First-principles data

Task: estimate the r2SCAN+rVV10 result for AuAsI (Cmcm).
Answer: shear elastic modulus 9 GPa and modulus of elasticity 24 GPa